DFT results

CdHgSSe (R3m), neutral F interstitial, 28-atom cell, from the pure elements by DFT (r2SCAN) -> formation energy -1.77 eV
Sr2SbPSe6, sheet by hybrid DFT (HSE06) -> ionization potential (IP) 6.68 eV
As, sheet by DFT (PBEsol) (remark: doubtful: the cell's symmetry or starting geometry may have kept it from a lower structure) -> calculated widest DOS gap near the Fermi level E_F 0.219 eV, calculated E_gap (HOMO-LUMO) 0.219 eV
Mg3ZnSn2O8 (R-3m) by r2SCAN+D3(BJ)-ATM -> calculated band gap 1.94 eV
Sn2GeC3Si4 (Cm) by MACE-MPA-0 (machine-learned potential) (remark: doubtful: it relaxed to a cell whose proportions differ from the given one's by over 8%) -> arithmetic mean of the Voigt and Reuss shear moduli 37.29 GPa, Hill Young's modulus E_H 98.52 GPa, maximum zone-centre vibrational frequency of the computational cell 611.5 cm⁻¹, mixing enthalpy with respect to Cm SnGe2Si2 and Cm SnC2Si2 -50.91 meV/atom, ν_H 0.321, isotropic aggregate V_P 5.474 km s⁻¹
AuCuSn2 (Pnnm), (010) surface plane, 14.6 Å film by DFT (PBEsol) -> D(E) averaged from about 0.2 eV below to about 0.2 eV above E_F 0.403 states/eV per atom
hexagonal diamond tin, (0001) surface plane, 15.1 Å film, hydrogen-capped by DFT (r2SCAN) -> film thickness t between the outermost non-hydrogen atom centers 12.26 Å, shortest distance between non-H atoms 2.821 Å
AlInO3 (R32) by DFT (PBEsol) (remark: doubtful) -> directionally averaged hole effective mass (harmonic mean) 1.727 m_0
LaSe, (001) film, about 9 Å thick, with Gd for the outermost La by DFT (PBE) (remark: doubtful) -> D(E) averaged from about 0.2 eV below to about 0.2 eV above E_F 1.550 states/eV per atom, spin polarisation near the Fermi level -74.61 %
pyrite-type germania, (001) surface plane, 7.1 Å film by DFT (PBE) -> ionization potential (IP) 7.92 eV
CeAsS (P4/nmm) by DFT (PBEsol) -> magnetic moment 0.21 μ_B/atom
Cu2Al3 (P-3m1), neutral O interstitial, 30-atom cell, Al-rich by MACE-MPA-0 (machine-learned potential) -> formation energy -2.77 eV
L12 MnNi3, (111) surface plane, 8.2 Å film by DFT (PBEsol) (remark: doubtful: it includes the strain energy of another functional's geometry) -> specific surface energy 2.76 J/m2
Cs2Pd2PtS4 (Fmmm) by PET-MAD-S 1.6 (machine-learned potential) -> arithmetic mean of the Voigt and Reuss shear moduli 10.38 GPa, Hill Young's modulus E_H 27.39 GPa, maximum zone-centre vibrational frequency of the computational cell 361.5 cm⁻¹, mixing enthalpy with respect to Fmmm Cs2Pt3S4 and Fmmm Cs2Pd3S4 -2.954 meV/atom, ν_H 0.320, isotropic aggregate V_P 2.683 km s⁻¹
bcc Fe (Im-3m), (001) surface, 9.9 Å film by DFT (PBE) -> D(E) averaged from about 0.2 eV below to about 0.2 eV above E_F 1.115 states/eV per atom, spin polarisation near the Fermi level -18.29 %, highest spin moment of any atom 2.937 μ_B
hafnium orthosilicate (HfSiO4) (Cmmm), (010) surface plane, 6.5 Å film by DFT (LDA) -> electron affinity (EA) 5.76 eV